DFT results

Formula	Symmetry	Case	Theory	Remark	Result
Si₂Ge≡Ge• centre near the SiO2/relaxed Si0.5Ge0.5(001) interface	-	0.5 Å into the Si0.5Ge0.5 from interface 2, total charge 0, reaction: Ge• + H2 → Ge-H + H	LC-ωPBE	one path at one site in one model; the released atom ends up bonded, not free; the same calculation in HSE06 missed its lab check	initial-state energy relative to the isolated neutral dangling bond and gas-phase H2 0.02 eV; transition-state energy relative to the isolated neutral dangling bond and gas-phase H2 1.38 eV; reaction energy from isolated reactants to isolated products 1.21 eV
ethanoic acid adsorbed on the clean (10-10) face of GaN	-	molecular adsorption, coverage 1.01 nm⁻²	HSE06-D3//r2SCAN+rVV10	not checked against measurements; at best metastable, as a reacted form is lower in r2SCAN+rVV10	Ead (negative values indicate attraction to the surface) -1.71 eV
the gas-phase dissociation SbClBr2⁻ → SbBr2 + Cl⁻	-	-	ωB97M-V//ωB97X-D3(BJ)	not checked against measurements	dissociation energy at 0 K 1.71 eV
Si–N scission reaction between F⁻ and a water-solvated silicon nitride cluster (Si(OH)F2-NHSiH3)	-	3 added explicit waters, c(etchant) = 1 mol/L, associative path instead of the lowest path located	r2SCAN-D4/SMD//B3LYP-D4	this method missed its lab check; ωB97M-V's Si-N barriers are far below those from measured etch rates	ΔG‡(25 °C, largest rise from reactants or any earlier minimum) 51.4 kJ/mol
near-interfacial As-centered dangling bond (back-bond atoms: 2 Ga) in Al2O3-covered, As-terminated GaAs(001)	-	0.7 Å into the GaAs from interface 1, the upper As-terminated (001) face of GaAs against Al2O3, total charge 0, reaction: As• + H2 → As-H + H	HISS	one path at one site in one model; a route with other bond changes is lower; the released atom ends up bonded, not free; not checked against measurements	Ea (forward) 0.58 eV
isolated V⁰–Rh⁰ atom pair	-	lowest state identified, spin-unrestricted SCF	scalar-relativistic r2SCAN	-	expectation value of the S² operator with the atoms 0.6 Å apart 6.01; expectation value of the S² operator with the atoms 0.7 Å apart 2.03; expectation value of the S² operator with the atoms 0.8 Å apart 2.04; expectation value of the S² operator with the atoms 0.9 Å apart 2.05; expectation value of the S² operator with the atoms 1 Å apart 2.03; expectation value of the S² operator with the atoms 1.1 Å apart 2.04
α-aluminium oxide	-	v_Al-H_i complex, charge 0, spin 1, about C1 symmetry, nucleus: Al with 6 O at 1.83 to 1.96 Å, 1.87 Å from the atom with the most spin	r2SCAN on HSE06 geometries	the ground state is unsure; the isotropic part lacks core polarization	²⁷Al isotropic hyperfine coupling constant -11.7 MHz; ²⁷Al anisotropic hyperfine constant b (A∥ = a + 2b) 0.54 MHz
bare Cu(111)	-	recoil ejection of Cu from the surface, kick along the outward normal to the Cu atom, which has 9 Cu-Cu bonds to the surface and is outermost, 0.66 nm² cell at 0 K, one trajectory after a recoil of 5.187 eV	r2SCAN molecular dynamics	may be off, as the trajectory didn't conserve energy well	potential energy gain after 14.41 fs 0.39 eV; potential energy gain after 26.34 fs 0.91 eV; potential energy gain after 41.77 fs 1.70 eV; potential energy gain after 59.2 fs 2.59 eV; potential energy gain after 76.1 fs 3.30 eV; potential energy gain after 100.71 fs 3.99 eV
decomposition of chemisorbed or physisorbed CH3CH to surface-bound CH3C and H on Al/Sc-terminated Al3Sc(111)	-	-	RPBE//rev-vdW-DF2	-	intrinsic activation energy of the surface step, from the adsorbed reactant 1.28 eV
Ge(100)-(2×1), with one H on each dimer atom	-	reaction SiH4 → SiH3* + H*, 1.28 nm² cell, gas at 10 Pa	transition-state theory on HSE06-D3(BJ)//r2SCAN+rVV10	r2SCAN+rVV10 missed its lab check on sticking probabilities; with estimated vibrations	log10 of the forward rate constant from the adsorbed state (s⁻¹) at 250 °C -6.2
amorphous InGaZnO4 (cooled at 3 K/ps)	-	In atom (with a share of the trapped electrons; neighbours O at 2.19, 2.31, 2.32 and 2.33 Å; nearest metal In at 2.95 Å; 4.58 Å from the defect) at interstitial H (charge -1; as a hydroxyl; nearest metals In at 2.5 Å, Zn at 2.6 Å, In at 2.6 Å, Ga at 2.8 Å and Zn at 2.8 Å)	HSE06 on r2SCAN geometries	such values missed their lab check, which had only other elements; a learned potential made the glass; it may ionize in a larger cell; metals trap two of the electrons, and in HSE06 such forms are almost never as stable as charge +1; the sign means little, as η is near 1	quadrupole coupling constant C_Q of ¹¹⁵In 352 MHz; EFG asymmetry parameter η 0.92
VSi2	P6222	Ni on Si's site	PBEsol + defect scattering theory	not checked against measurements; only the initial slope, as a whole at.% may add far less	direction-averaged residual resistivity per atomic percent in the dilute limit 48.7 μΩ cm per at.%
single Mg atom on freestanding pristine monolayer InSe	-	at the top of the penetration barrier	r2SCAN+rVV10	-	normal distance to the central plane of the 2D layer 0.08 Å; electrons lost by Mg according to Bader charge analysis 1.46 e; Mg magnetic moment (Hirshfeld) 0.00 μB; total magnetisation 0 μB; shortest magnesium–selenium distance 2.53 Å; shortest magnesium–indium distance 2.69 Å
a-InGaZnO (In:Ga:Zn = 5:1:3)	-	O atom (bonded to 2 In and 2 Zn; 2.71 Å from the defect) at an O vacancy holding two H (charge 0; as two H on metals; the missing O was bonded to 3 In and 1 Ga; nearest metals Ga at 1.9 Å, In at 2.3 Å, In at 2.3 Å, In at 2.4 Å and In at 3.5 Å)	r2SCAN	such values missed their lab check; a learned potential made the glass	¹⁷O NMR quadrupolar coupling parameter C_Q 2.66 MHz; EFG asymmetry parameter η 0.78
breaking of the Ta-O bond in a cluster model of Ta2O5, TaO(OH)2-OTaO(OH)2, on reaction with F⁻ in the aqueous phase	-	explicit solvation by 3 extra H2O, etchant conc. 1 M, alternate mechanism to the lowest found, via initial addition of the new ligand to the metal	LC-ωPBE-D3(BJ)/SMD//B3LYP-D4	this method missed its lab check; the metal has fewer neighbors than in many solids, so may react far more easily than its film; the metal may hold too few waters; ωB97M-V's barriers on metals are below measured ones; forms with a further bridge, which can be much lower, were left out	ΔG‡(25 °C, largest rise from reactants or any earlier minimum) 54.8 kJ/mol
alpha-AlF3 (01-12) slab with one surplus AlF3 formula unit on the surface	-	ligand transfer F* + AlH(CH3)2 → H* + AlF(CH3)2, which hands H to the added Al atom (originally bonded to 5 F), in-plane supercell area: 1.92 nm2	r2SCAN+rVV10	not checked against measurements	ΔE_ads before reaction (negative if bound) -2.50 eV; overall reaction energy, separated reactants to separated products -0.20 eV